Calculated properties

crystal, symmetry, case, method, remark, result
the aqueous equilibrium [MoO2(C6H5O2)(OH)(H2O)] ⇌ [MoO2(C6H4O2)(OH)(H2O)]⁻ + H⁺, -, "ligand, in any protonation state: catecholate", ωB97M-V/C-PCM//B3LYP-D4 with no outer waters and a literature proton hydration energy, the same calculation in ωB97M-V/SMD missed its lab check, acid dissociation constant (pKa) at 25 °C -2.7
cubic cobalt disilicide (CoSi2), No. 225, "randomly distributed H interstitials, 12.1 per 100 lattice sites", DFT (PBEsol), not fully relaxed, shortest H–H distance 1.99 Å; shortest H–Co distance 1.47 Å; shortest H–Si distance 1.69 Å; shortest Co–Co distance 3.55 Å; shortest Co–Si distance 2.20 Å; shortest Si–Si distance 2.50 Å
gas-phase reaction TiCl4(OMe2) → TiCl4 + Me2O, -, -, a collision-limit estimate on ωB97M-V//PBE0-D3(BJ), not checked against measurements; at the collision or kT/h limit, "upper-bound log10 k(p→∞) at 200 °C, with k in s⁻¹ 13.0"
bare Ru(0001), -, "surface Ru atom (bonded to 9 Ru, and to C and Cr of the adsorbate; level with the adsorbate-free surface's top heavy atom) beside reacted Cr(CO)6 (split into C4CrO4 (on Ru) and 2 × CO (on Ru)), coverage 0.99 per nm²", r2SCAN ΔSCF on r2SCAN+rVV10 geometries, "its lab check passed, but had no case like this; other products may be lower", "Ru 3d5/2 binding energy (referenced to the Fermi level, calibrated to one measured line) 279.85 eV; XPS chemical shift of Ru 3d5/2 from the substrate component -0.15 eV; initial-state term of ΔE_B(Ru 3d5/2) relative to the substrate line -0.20 eV; final-state term of ΔE_B(Ru 3d5/2) relative to the substrate peak 0.05 eV"